Simulation summary

| crystal | space group | case | functional | remark | E_surf [J/m²] |
|---|---|---|---|---|---|
| Ir3InAl2 (110) surface | No. 123 | film thickness 6.3 Å | HSE06 hybrid DFT | doubtful: it includes the strain energy of another functional's geometry | 2.16 |
| NbN | I41md | (110) surface, 4.1 Å film | DFT-LDA | doubtful: it includes the strain energy of another functional's geometry | 3.22 |
| Ag2HgGeS3Se | Cm | (010) surface, 15.9 Å film | PET-OMat-S (machine-learned potential) | - | 0.22 |
| Sc2Zn2Sn | P4/mbm | (100) surface, 6.8 Å film | PET-MAD-S 1.6 (machine-learned potential) | - | 1.33 |